DFT results

PBEsol predicts that Pt$_3$Au$_2$Ga$_2$ (#166) has a softest optical mode frequency at q = 0 (negative if unstable) of 60.97 cm⁻¹.